Crystal & System & Theory & Remark & log10 of the reactive sticking coefficient at 300 °C, neglecting site blocking by the layer \\
\hline
dissociation step *Mo(C₆H₆)(CO)₃ → *Mo(CO)₃ + *C₆H₆ on O/Mo(110) with 11.4 O atoms per nm² already on the surface & lateral cell area: 1.75 nm² & harmonic transition-state theory on r2SCAN+rVV10//rev-vdW-DF2 & the same calculation in rev-vdW-DF2 missed its lab check on clean surfaces' barriers; the layer has a lower arrangement that the search missed; the surface itself rearranges; the layer rearranges into a higher form than its reference, and a lower one may exist; only an estimate, as no saddle converged & -9.9 \\
N₂H₄* → NH₂NH* + H* on acac-precovered Ru(0001) (1.9 acac/nm²) & 1.59 nm² cell, acac: acetylacetonate & harmonic transition-state theory on r2SCAN+rVV10//rev-vdW-DF2 & the same calculation in rev-vdW-DF2 missed its lab check on clean surfaces' barriers; the barrier may be far too high, as the path may not begin at the reactant's lowest pose; any barrier to entering the layer is left out & 0.0 \\
reaction Rh(cod)(Cp)* → Rh(cyclo[CCHCHCHCH])(cod)* + H* on Rh(111) precovered with 10.2 H per nm² & 1.57 nm² cell, cod: 1,5-cyclooctadiene & harmonic transition-state theory on r2SCAN+rVV10//rev-vdW-DF2 & the same calculation in rev-vdW-DF2 missed its lab check on clean surfaces' barriers; the barrier may be too high, as the path starts above the reactants' lowest state; any barrier to entering the layer is left out; the slab's lower magnetic state isn't used; may be too fast, as any rise to the separated fragments isn't counted & 0.0 \\